Computed values

r2SCAN+rVV10 gives the reaction W-O + H2S → W-SH + H-O of one molecule with one W-O bond in non-crystalline WO3 (in the reactant complex for cleavage of one typical W–O bond (length 1.81 Å, W–O–W angle 124°, W center bound to 4 O, departing O to 2 W)) (remark: a learned potential made the glass; its cells are open ones, with large voids) a net atomic charge on the attacked W (Bader) of 2.88 e, a q_Bader(leaving O) of -1.10 e, a partial charge (Bader) on the molecule's S of 0.07 e and a Bader effective charge of the H atom that undergoes transfer of 0.05 e.